Calculated properties

With r2SCAN+SOC, we obtain for Y5As2O10Br (C2/m, monoclinic) a valence spin splitting of 0.00 meV, a valence spin splitting coefficient α of 0.00 eV Å, a conduction spin splitting of 0.00 meV and a conduction spin splitting coefficient α of 0.00 eV Å. With r2SCAN, we obtain for Mg3Ga2Al (Ibam, orthorhombic) a formation energy of -0.11 eV/atom.